Calculated properties

Crystal	Functional	Remark	Reaction energy for separately adsorbed reactants and products [eV]
decomposition of adsorbed CH3N(CH2)NH2 to adsorbed CH3NCH2 and adsorbed NH2 on the Mo(110) surface	optB88-vdW//rev-vdW-DF2	not checked against measurements	-2.37
cyclo[CH2CHCHCHCHCH]* decomposition to C6H6* and adsorbed atomic hydrogen on the (0001) surface of ruthenium	rev-vdW-DF2	not checked against measurements	-0.62